| crystal | space group | case | method | remark | result |
|---|---|---|---|---|---|
| Y2SbO2 | No. 139 | same cell size and shape as Y2BiO2 | r2SCAN | - | frequency of the lowest Γ-point optical mode (negative values denote imaginary frequencies) 58.27 cm-1 |
| K2LiP | R3m | - | r2SCAN | doubtful: two programs disagree under PBEsol | mean atomic volume 28.0 A^3/atom |
| CsRb3TeHI | No. 44 | - | PBEsol | without LO-TO splitting | highest-frequency Γ mode without LO–TO splitting 698 cm-1 |
| Hf2C | No. 164 | - | BEEF-vdW | - | DOS within ~0.2 eV of E_F 0.692 states/eV per atom; Fermi velocity averaged over the Fermi surface 3.324 10⁵ m/s |
| Tl3SeCl | C2/m | on the lattice of Tl3SCl | HISS+SOC | - | calculated min. direct gap 1.194 eV |
| GeSn2S3Se3 | No. 146 | - | OFR2 | - | calculated min. direct gap 1.003 eV |
| PtGeTe | No. 31 | - | PET-MAD-S 1.6 (machine-learned potential) | - | incompressibility 107 GPa |
| Al6PAs5 | No. 156 | same cell size and shape as Ga6PAs5 | r2SCAN | - | calculated energy band gap 2.02 eV |
| Cd6ZnS7 | No. 160 | - | PBEsol | - | formation energy per atom -0.66 eV/atom |
| LuScGe2O7 | No. 5 | - | HSE06 | - | calculated energy band gap 5.97 eV |
| In5PAs3Sb | No. 44 | - | PET-OMAD-S (machine-learned potential) | - | incompressibility 53 GPa |
| Ba2AlNbO6 | No. 225 | - | PBEsol | doubtful | m_e* 0.96 m₀ |
| NbCoGa2 | No. 123 | -2% uniaxial strain parallel to [100] | HSE12s | doubtful | E_strain 3.681 meV per atom; uniaxial stress σ (positive in tension) -3.199 GPa |
| LuCo2Ge2 | No. 139 | - | HISS | without LO-TO splitting | highest-frequency Γ mode without LO–TO splitting 338 cm-1 |
| BaMg2H6 | No. 123 | - | PET-OMAD-S (machine-learned potential) | - | frequency of the lowest Γ-point optical mode (negative values denote imaginary frequencies) 160.2 cm-1 |
| LuRhH6 | No. 166 | - | PET-OMAD-S (machine-learned potential) | - | mean atomic volume 7.6 A^3/atom |
| Cd5ZnSSe5 | No. 146 | (0001) in-plane biaxial strain of -1% | HSE12s | - | frequency of the lowest Γ-point optical mode (negative values denote imaginary frequencies) 39.79 cm-1 |
| HfSn2PtS8 | No. 12 | (100) in-plane biaxial strain of +3% | HSE06 | - | frequency of the lowest Γ-point optical mode (negative values denote imaginary frequencies) 21.45 cm-1 |
| Ta6O | No. 12 | under an applied pressure of 20 GPa | MACE-MPA-0 (machine-learned potential) | - | frequency of the lowest Γ-point optical mode (negative values denote imaginary frequencies) 94.31 cm-1 |
| Sr3Ga3Ge2SbO14 | No. 150 | (0001) in-plane biaxial strain of -1.5% | r2SCAN+D3(BJ) | without LO-TO splitting | highest-frequency Γ mode without LO–TO splitting 852 cm-1 |
| Mg2CoZn2Cu | No. 12 | - | r2SCAN+SOC | - | DOS within ~0.2 eV of E_F 0.411 states/eV per atom |
| WMo3Ru4 | No. 187 | - | PBEsol | - | unit cell dimension a 2.743 angstrom; lattice constant c 17.63 angstrom; volumetric mass density 12.66 g/cm³; mean nearest-neighbour (NN) spacing 2.710 angstrom |
| ZnThBr6 | No. 12 | - | r2SCAN+D3(BJ) | - | m_h* (harmonic average over directions) 1.569 m₀ |
| LaAuGa6 | No. 123 | under an applied pressure of 20 GPa | optB88-vdW | - | DOS within ~0.2 eV of E_F 0.250 states/eV per atom |